Calculated properties

formula  space group  case  theory  remark  result
Cl at the Σ3 (111)[1-10] symmetric tilt grain boundary in bcc Mo  -  one solute atom per 0.69 nm²  PBEsol  only its sign in r2SCAN was checked against measurements  Rice-Wang ΔW_sep per solute, no solute migration to a better surface site after cleavage (< 0 embrittling) -3.48 eV
the aqueous equilibrium [Sc(H2O)7]³⁺ ⇌ [Sc(OH)(H2O)5]²⁺ + H2O + H⁺  -  -  ωB97M-V/SMD//B3LYP-D4 with 12 explicit outer waters plus a DLPNO-CCSD(T) correction found without them  the same calculation in ωB97M-V/SMD missed its lab check; the method's mean absolute error on like measurements is 1.9 log units  pK_a at 25 °C 2.2
α-Al2O3  -  missing Al atom, charge +3, spin 2, about C1 symmetry, nucleus: O with 4 Al at 1.86 to 1.97 Å, 2.33 Å from the atom with the most spin  HSE06  a lower, rearranged state exists; the state is in doubt; the ground state is unsure  p contribution to the site's PAW-sphere spin magnetisation 0.093 electrons
a free-standing (001) film of 6 cation layers cut from polar orthorhombic (Pca21) HfO2  -  polar axis c, 1×2 cell, with 3 × (F⁻ added on the positive face and O replaced by F on the negative face) per 52 Å² cell  one-shot HSE06 on r2SCAN+rVV10 orbitals and geometries  not checked against measurements; includes the effect of the field from its faces' net charge; it may have no barrier to the lower form; rough, as the bare film leaves this phase; only metastable  energy change relative to the clean slab per surface charge pair added, with HF uptake and H2O release (negative if favourable) -1.953 eV
AsH3⁺ + B⁻ ion-pair channel in gas-phase electron–B(AsH3) collisions  -  -  r2SCAN-D4//ωB97X-D3(BJ)  not checked against measurements  0 K thermochemical threshold energy 9.63 eV
reaction C2H4* → 2 CH2* on Si-terminated C49-TiSi2(021) (axes a < c < b)  -  -  r2SCAN+rVV10//rev-vdW-DF2  the same calculation in rev-vdW-DF2 missed its lab check  ETS − EIS, with the adsorbed reactant as initial state 0.85 eV; transition-state energy relative to the gas-phase reactant -0.56 eV
C on S's site in free-standing monolayer WS2 (2H) under 4% biaxial tension  -  -  rev-vdW-DF2  such values missed their lab check  acceptor ionization energy (0/−1) 1.07 eV; (0/−1) thermodynamic transition level below the conduction band edge -0.07 eV; defect level ε(0/-1) with respect to the vacuum level -4.66 eV
the gas-phase reaction Al(N(CH3)2)2(EtCp) → Al(N(CH3)2)(EtCp) + N(CH3)2  -  -  a collision-limit estimate on ωB97M-V//PBE0-D3(BJ) with Lindemann falloff  not checked against measurements  decadic logarithm of the maximum rate coefficient in s⁻¹ at 300 °C in 100 Pa of N2 -12.8
the gas-phase ion-pair formation e⁻ + WHF3 → WHF2⁺ + F⁻ + e⁻  -  -  ωB97M-V//ωB97X-D3(BJ)  not checked against measurements  0 K thermochemical threshold energy 10.47 eV
the gas-phase protolysis WCl6 + (CH3)2NNH2 → W(CH3N(CH3)NH)Cl5 + HCl  -  -  ωB97M-V//ωB97X-D3(BJ)  this method missed its lab check on activation energies  Δ‡H at 298 K (singlet PES, referenced to separated reactants) 52.1 kJ mol⁻¹
c-BN  -  As interstitial, [defect] = 1×10²⁰ cm⁻³, q = -1, ignoring scattering from mobile carriers  r2SCAN + T-matrix and Boltzmann transport  this method missed its lab check on dopants that give free carriers; the defect's scattering is probably a little low  avg. phonon-defect relaxation rate 1/τ_def (f = 3 THz) 1.2 ns⁻¹; avg. phonon-defect relaxation rate 1/τ_def (f = 4 THz) 4.6 ns⁻¹; avg. phonon-defect relaxation rate 1/τ_def (f = 6 THz) 52 ns⁻¹; avg. phonon-defect relaxation rate 1/τ_def (f = 8 THz) 500 ns⁻¹; avg. phonon-defect relaxation rate 1/τ_def (f = 12 THz) 220 ns⁻¹; avg. phonon-defect relaxation rate 1/τ_def (f = 16 THz) 200 ns⁻¹
Cu  Fm-3m  jump of one solute Ir atom into a neighboring Cu vacancy, 2.53 Å jump with fractional vector 0, 0.5, 0.5  RPBE  not checked against measurements  energy barrier Eb 1.24 eV
B1 TaC  -  In dopant on a Ta site  r²SCAN  not checked against measurements  relaxation volume ΔV_rel 4.2 Å^3; slope of the defect formation energy versus biaxial strain in the (001) plane (tensile positive) -146 meV/%; ∂E_form/∂ε for [100] uniaxial loading with free lateral relaxation, tensile strain positive -62 meV/%
Mo/o-Hf0.5Zr0.5O2/Mo stack in short circuit ((001)-oriented Pca2_1 film, (110)-oriented metal)  -  8 cation planes thick, ordered alloy, bcc Mo strained to fit the film, abrupt single-domain model, polarization counted from cubic fluorite, with 1/2 O added and 1/2 H added for each outermost cation at its top interface, polarized toward the top interface, planes counted from the interface that the polarization points away from  r2SCAN+rVV10  not checked against measurements  Bader charge averaged over the cations in cation plane 7 2.67 e; Bader charge averaged over the cations in cation plane 8 2.51 e
SiC  P63mc  In on Si's site at the quadruple Shockley stacking fault (4,4) on (0001), 4H polytype, Zhdanov numbers counted towards the Si face, charge -1  HSE06 on r2SCAN geometries (VASP)  not checked against measurements; uncertain by about 0.01 eV from the potential step across the fault  segregation energy (on the site nearest the fault plane, negative if bound, from the bulk's hexagonal site, from the side of the polar fault on which the guest's energy is lower) 0.124 eV
cyclo[C(CH)CCHCHCH]* → cyclo[C(CH)CCCHCH]* + H* on Si-terminated IrSi(011) (b < a < c)  -  -  r2SCAN+rVV10//rev-vdW-DF2  not checked against measurements  ΔrE for separately adsorbed species 0.08 eV
a 4-layer stack of MoS2 in AbA BaB AbA BaB stacking  -  sites lettered from the bottom, anions in capitals  r2SCAN+rVV10  not checked against measurements  binding energy per pair of adjacent layers 22.28 meV Å⁻²; electrostatic potential of the top vacuum region relative to the bottom one 0.0 mV; vertical electric polarisation P_2D (upwards taken as positive) 0.000 pC/m
S substituting for Al at the Σ7 (321)[-111] symmetric tilt grain boundary in CsCl-type RuAl  -  1 solute atom per 1.00 nm²  r²SCAN  not checked against measurements  ΔE_seg for the lowest-energy segregation site, bulk RuAl substitutional reference (negative = attractive) -0.90 eV
amorphous Si3N4, surface groups: 4.3 NH2/nm² + 4.3 NH/nm²  -  reaction N-H* + Ru(tmm)(CO)3 → N-Ru(CO)3(tmm·H)* (Ru(tmm)(CO)3 = tricarbonyl(trimethylenemethane)ruthenium) at a full inhibitor layer of benzoic acid (bound by PhCOOH + NH2* → C7H5O2* + NH3; 4.3 per nm²), 1.16 nm² supercell, gas pressure 10 Pa  transition-state theory on r2SCAN+rVV10  not checked against measurements; from a constrained structure, not a true saddle; its edge-sharing tetrahedra may be unusually reactive; one patch of a glass that a learned potential made; the slab has a lower form; with estimated vibrations  Arrhenius activation energy of the reaction from the adsorbed state at 250 °C 4.79 eV; log10(A / s⁻¹) for the reaction from the adsorbed state at 250 °C 13.2; decadic logarithm of the rate coefficient in s⁻¹ for reaction out of the adsorbed state at 250 °C -33.0; decadic logarithm of the reaction probability per incident molecule at 250 °C -46.9
CHNH* ⟶ CNH* + H* at the Ni-terminated (100) facet of δ-phase Ni2Si (lattice constants b < a < c)  -  -  r2SCAN+rVV10//rev-vdW-DF2  the same calculation in rev-vdW-DF2 missed its lab check  ETS − EIS, with the adsorbed reactant as initial state 1.05 eV
an isolated pair of neutral P and In atoms  -  lowest electronic state found, positive if the In end is positive  scalar-relativistic r2SCAN  -  permanent dipole moment (PDM) at R = 0.25 Å -1.75 D; permanent dipole moment (PDM) at R = 0.3 Å -1.13 D; permanent dipole moment (PDM) at R = 0.35 Å -1.67 D; permanent dipole moment (PDM) at R = 0.4 Å -1.64 D; permanent dipole moment (PDM) at R = 0.45 Å -0.39 D; permanent dipole moment (PDM) at R = 0.5 Å 0.67 D
orthorhombic antipolar HfO2 (space group No. 61, Pbca) containing titanium on 9.38% of its cation sites  -  no applied stress, one SQS realization with cell contents Hf29Ti3O64  HSE06 on r2SCAN+rVV10 geometries  not checked against measurements  computed band-gap energy (counting any defect levels) 4.65 eV
polar orthorhombic (Pca21) ZrO2 with Ca on 3.12% of the cation sites and Nb on 6.25% of the cation sites  -  stress-free, one quasi-random Zr29Nb2CaO64 cell  r2SCAN+rVV10  -  mean static dielectric constant at fixed strain 25.9; κ along the long axis a (static, fixed strain) 22.2; ε22^S (static) 28.2; εc at fixed strain (static, polar axis) 27.4
alpha-quartz SiO2  -  S dopant on an O site neighboring a N dopant on an O site, charge +1, C1 symmetry, local vibrational mode: the only one, in a phonon gap  r²SCAN  its lab check passed, but had no case like this  ν_harm(¹⁵N) − ν_harm(¹⁴N) for isotopic substitution of the defect N -24.1 cm-1